Calculated properties

[r²SCAN+rVV10] PdSnTe3 [P21/m]: Pd–Te nearest-neighbor distance = 2.70 Å, Sn–Te nearest-neighbor distance = 2.93 Å
[r²SCAN+rVV10] KYZnCl₆ [P-31c, No. 163]: Zn–Cl nearest-neighbor distance = 2.47 Å, Y–Cl nearest-neighbor distance = 2.64 Å, K–Cl nearest-neighbor distance = 3.08 Å